monoclinic Sr4Mg3Zn2(110) [C2/m] (film thickness 8.5 Å) was studied in HSE (remark: doubtful: it includes the strain energy of another functional's geometry), where its surface energy γ equals 0.6 J/m2. A neutral molybdenum vacancy (site 1 of 5) in monoclinic Nb3Mo5CN7 [Pm] (32-atom cell, chemical potentials of the pure elements) was studied in HSE (remark: doubtful: it includes the strain energy of another functional's geometry), where its E_f equals 4.2 eV.